Computed values

DFT (LDA) run on Al12Mo (001) [Im-3, no. 204], film 3.8 angstroms in thickness finished: work function = 4.30 eV
optB88-vdW run on 1T-niobium disulfide, two-dimensional structure, 2-layer finished: work function = 5.62 eV
DFT-PBE run on AlGaCoRu (110) [P4mm, no. 99], film 4.2 angstroms in thickness finished: work function = 4.69 eV
DFT-PBE run on W2Nb (010) [Cmmm, no. 65], film 4.5 angstroms in thickness finished: work function = 4.53 eV